Task: estimate the r2SCAN result for a single H atom inserted into amorphous Cu50Zr50 (ensemble average over cells, strongest binding site half occupied when equilibrated with ideal H2 gas) (remark: this method missed its lab check on diffusion barriers; a learned potential made the glass).
Answer: log10 of the gas pressure in bar (25 °C) -24.1, log10 of the gas pressure in bar (100 °C) -17.9 and log10 of the gas pressure in bar (400 °C) -6.7

Q: What does RPBE on rescaled r²SCAN geometries give for an extra Cl atom in amorphous Ta4N5 (mean over cells, most stable site half filled in equilibrium with ideal Cl2 gas) (remark: not checked against measurements; a most stable site has a host atom moved to another place, and a lower one may have been missed; the glass itself settled at a site, which makes this unsure; a learned potential made the glass)?
A: The log10 of the gas pressure in bar (25 °C) is 10.1, the log10 of the gas pressure in bar (100 °C) is 10.0 and the log10 of the gas pressure in bar (400 °C) is 9.7.

Q: What does PBEsol on rescaled r²SCAN geometries give for an extra Cl atom in amorphous Ti42Si8N50 (mean over cells, most stable site half filled in equilibrium with ideal Cl2 gas) (remark: not checked against measurements; a most stable site has a host atom moved to another place, and a lower one may have been missed; the glass itself settled at a site, which makes this unsure; a site's energy may be too low, if the glass itself settled; a learned potential made the glass)?
A: The log10 of the gas pressure in bar (25 °C) is -54.8, the log10 of the gas pressure in bar (100 °C) is -42.0 and the log10 of the gas pressure in bar (400 °C) is -19.3.

Q: What does r2SCAN give for a single O atom inserted into amorphous W2C (mean over cells, most stable site half filled in equilibrium with ideal triplet O2 gas) (remark: not checked against measurements; a learned potential made the glass)?
A: The log10 of the gas pressure in bar (25 °C) is -64.0, the log10 of the gas pressure in bar (100 °C) is -49.1 and the log10 of the gas pressure in bar (400 °C) is -23.0.

Q: What does PBEsol on rescaled r²SCAN geometries give for a single O atom inserted into amorphous W4N (mean over cells, most stable site half filled in equilibrium with ideal triplet O2 gas) (remark: not checked against measurements; the glass itself settled at a site, which makes this unsure; a most stable site has a host atom moved to another place, and a lower one may have been missed; a learned potential made the glass)?
A: The log10 of the gas pressure in bar (25 °C) is -85.3, the log10 of the gas pressure in bar (100 °C) is -66.1 and the log10 of the gas pressure in bar (400 °C) is -32.4.

Q: What does PBEsol on rescaled r²SCAN geometries give for a single H atom inserted into amorphous Ta2N (ensemble average over cells, strongest binding site half occupied when equilibrated with ideal H2 gas) (remark: not checked against measurements; a learned potential made the glass)?
A: The log10 of the gas pressure in bar (25 °C) is -15.9, the log10 of the gas pressure in bar (100 °C) is -11.3 and the log10 of the gas pressure in bar (400 °C) is -3.1.

Task: estimate the PBEsol on rescaled r²SCAN geometries result for an extra O atom in amorphous Ru37Ta37N26 (mean over cells, most stable site half filled in equilibrium with ideal triplet O2 gas) (remark: not checked against measurements; a learned potential made the glass).
Answer: log10 of the gas pressure in bar (25 °C) -101.8, log10 of the gas pressure in bar (100 °C) -79.4 and log10 of the gas pressure in bar (400 °C) -39.8

Q: What does r2SCAN give for a single H atom inserted into amorphous Ni50Zr50 (ensemble average over cells, strongest binding site half occupied when equilibrated with ideal H2 gas) (remark: this method missed its lab check on diffusion barriers; the glass itself settled at a site, which makes this unsure; a learned potential made the glass)?
A: The log10 of the gas pressure in bar (25 °C) is -22.5, the log10 of the gas pressure in bar (100 °C) is -16.6 and the log10 of the gas pressure in bar (400 °C) is -6.0.

Q: What does r2SCAN give for a single F atom inserted into amorphous Ti37Al27C36 (ensemble average over cells, strongest binding site half occupied when equilibrated with ideal F2 gas) (remark: not checked against measurements; a cell of the glass isn't fully settled; the glass itself settled at a site, which makes this unsure; a site's energy may be too low, if the glass itself settled; a most stable site has a host atom moved to another place, and a lower one may have been missed; a learned potential made the glass)?
A: The log10 of the gas pressure in bar (25 °C) is -129.1, the log10 of the gas pressure in bar (100 °C) is -101.4 and the log10 of the gas pressure in bar (400 °C) is -52.5.

Task: estimate the PBEsol on rescaled r²SCAN geometries result for a single O atom inserted into amorphous WN (mean over cells, most stable site half filled in equilibrium with ideal triplet O2 gas) (remark: not checked against measurements; the glass itself settled at a site, which makes this unsure; a learned potential made the glass).
Answer: log10 of the gas pressure in bar (25 °C) -73.0, log10 of the gas pressure in bar (100 °C) -56.3 and log10 of the gas pressure in bar (400 °C) -26.9

Task: estimate the r2SCAN result for a single Cl atom inserted into amorphous Ta36Si14N50 (ensemble average over cells, strongest binding site half occupied when equilibrated with ideal Cl2 gas) (remark: not checked against measurements; a most stable site has a host atom moved to another place, and a lower one may have been missed; the glass itself settled at a site, which makes this unsure; a learned potential made the glass).
Answer: log10 of the gas pressure in bar (25 °C) -21.6, log10 of the gas pressure in bar (100 °C) -15.4 and log10 of the gas pressure in bar (400 °C) -4.6

Task: estimate the RPBE on rescaled r²SCAN geometries result for a single O atom inserted into amorphous Ta50N32O18 (mean over cells, most stable site half filled in equilibrium with ideal triplet O2 gas) (remark: not checked against measurements; a learned potential made the glass).
Answer: log10 of the gas pressure in bar (25 °C) -108.3, log10 of the gas pressure in bar (100 °C) -84.6 and log10 of the gas pressure in bar (400 °C) -42.7